Computed values

crystal	space group	case	theory	remark	result
Ge2As2Se5	P-3m1	-	r2SCAN with spin–orbit coupling	The undoped crystal's own electrons and holes change the coefficient by 10 μV/K or more up to 10¹⁹ per cm³ at 600 K and up to 10¹⁹ at 900 K, and the second set's often at heavier doping and lower temperature too. Those values hang on the gap, and on giving electrons and holes the same relaxation time. r2SCAN usually makes a gap too narrow. HSE06 gives these bands a gap of 0.70 eV	intrinsic Seebeck coefficient at room temperature with DOS scattering -357 μV K⁻¹; intrinsic Seebeck coefficient at 600 K with DOS scattering -204 μV K⁻¹; intrinsic Seebeck coefficient at 900 K with DOS scattering -159 μV K⁻¹
NiAs-type CuSn	No. 194	at T = 300 K	r²SCAN	metallic, and in good metals electrons carry most of the heat; the lattice part leaves out scattering by electrons, so may be too high	κel at room temperature from the Wiedemann–Franz relation 120 W m-1 K-1; lattice thermal conductivity κL 4.5 W m-1 K-1; phonon thermal conductivity of the isotopically pure crystal 4.5 W m-1 K-1; lattice thermal conductivity at a grain size of 100 nm 3.1 W m-1 K-1; lattice thermal diffusivity 2.1 mm²/s; CV/V 2.15 MJ/(m³ K); Cv-weighted anharmonic phonon linewidth as % of frequency 2.5
Hf3ZrO8	P-1	-	r²SCAN	-	Frohlich mass (hole) 2.8 m₀; electron Fröhlich mass 1.9 m₀
Mn5Ge3	No. 193	at T = 600 K	r²SCAN	-	median mean free path of heat-carrying phonons 4.4 nm; median group velocity vg of the heat carriers 2.4 km s⁻¹; median τ of heat-carrying phonons 2.2 ps
Sc3VO6	No. 148	-	r2SCAN+U	-	maximum phonon frequency 720 1/cm; maximum ωLO(Γ) 714 1/cm; average phonon frequency 371 1/cm; Debye temperature from the mean phonon frequency 712 K; maximum phonon gap width Δω_max 16 1/cm; energy of zero-point lattice vibrations 69.1 meV/atom
YTeO3(NO3)	No. 64	-	r2SCAN+rVV10 and r2SCAN	-	vibrational frequency with the highest IR intensity 316 1/cm; absolute infrared intensity of the most intense band 1903 km/mol; sum of IR intensities 6269 km/mol; highest infrared-active longitudinal optical mode frequency 1562 1/cm
LaCuIn	No. 189	-	r²SCAN	-	lanthanum phonon band centre 93 1/cm; copper phonon band centre 111 1/cm; indium phonon band centre 104 1/cm
Sr3MgNb2O9	No. 164	-	r²SCAN	-	ΔHf -3.21 eV per atom
KNiAl2(PO4)3·2H2O	No. 15	-	r2SCAN+U and HSE06	-	highest infrared-active longitudinal optical mode frequency 3572 1/cm
CoAs2	No. 14	electrons as charge carriers	r2SCAN with spin–orbit coupling	The undoped crystal's own electrons and holes change the coefficient by 10 μV/K or more up to 10¹⁸ per cm³ at 300 K, up to 10²⁰ at 600 K and up to 10²⁰ at 900 K, and the second set's often at heavier doping and lower temperature too. Those values hang on the gap, and on giving electrons and holes the same relaxation time. r2SCAN usually makes a gap too narrow. HSE06 gives these bands a gap of 0.28 eV	Seebeck coefficient S at T = 900 K and doping concentration 1e+18 cm⁻³ -36 μV K⁻¹; Seebeck coefficient S at T = 900 K and doping concentration 1e+19 cm⁻³ -51 μV K⁻¹; Seebeck coefficient S at T = 900 K and doping concentration 1e+20 cm⁻³ -183 μV K⁻¹; Seebeck coefficient S at T = 900 K and doping concentration 1e+21 cm⁻³ -198 μV K⁻¹
ordered Ba1.5Ca0.5SiO4	No. 164	-	r²SCAN	-	shortest Si–O distance 1.60 angstrom; shortest Ca–O distance 2.30 angstrom; shortest Ba–O distance 2.47 angstrom
2H-MoSe2	P63/mmc	-	r2SCAN+rVV10	-	sum of the 0 K compliance matrix elements S11 and S12 4.61 1/TPa; 0 K compliance matrix element S13 -1.78 1/TPa; 0 K compliance matrix element S33 28.6 1/TPa